First-principles data

[r2SCAN meta-GGA] GeMo₂N₄ (space group Aem2, No. 39): total magnetic moment per atom = 0.00 μB per atom
[r2SCAN meta-GGA] Mg₃Ni₂Fe₇O₁₅F (space group R3m, No. 160) (remark: the magnetic order is undecided): max. atomic moment = 3.89 Bohr magnetons, saturation magnetic polarisation J_s = 0.59 T, E(lowest non-FM order) − E(FM) = -124 meV per magnetic atom
[r2SCAN meta-GGA] (01-13)-oriented NbV₃Cr₄Al₄ surface (space group P-3m1, No. 164): surface energy per unit area = 2.16 J/m^2
[r2SCAN+rVV10] SrCaMoO5 (space group P212121): total magnetic moment per atom = 0.00 μB per atom
[r2SCAN meta-GGA] Ba₃MoSe₅ (space group P-62m, No. 189): total magnetic moment per atom = 0.00 μB per atom
[r2SCAN meta-GGA] VO₂ (space group I-4m2, No. 119): dominant hopping parameter t for the frontier d bands = 0.571 eV, frontier d-level spread = 0.17 eV, frontier d-electron bandwidth W = 2.85 eV, electronic dimensionality from the connectivity of the dominant hopping integrals = 2
[r2SCAN+U+rVV10] Fe8O9(OH)6 (space group C2/m): max. atomic moment = 3.91 Bohr magnetons, saturation magnetic polarisation J_s = 0.00 T, E(lowest non-FM order) − E(FM) = -190 meV per magnetic atom
[r2SCAN meta-GGA] double perovskite Ca₃OsO₆: formation energy = -2.52 eV atom⁻¹
[r2SCAN+rVV10] SrSbAs₂ (space group C2/m, No. 12): formation energy = -0.70 eV atom⁻¹
[the relaxation of a second structure type (r2SCAN+rVV10)] RbInO₂ (space group I-42d, No. 122): ΔE_g (DFT) for the transition to the α-NaFeO₂-type phase = 0.60 eV, volume change on transformation to the α-NaFeO₂-type structure = -18.4 %
[r2SCAN meta-GGA] LuAl₃O₆ (space group C2/c, No. 15): ρ_calc = 5.58 g/cc, energy relative to competing phases = 48 meV per atom, E_coh per atom = 6.64 eV atom⁻¹
[r2SCAN meta-GGA] YAu₃O₃ (space group P6₃/mmc, No. 194): total magnetic moment per atom = 0.00 μB per atom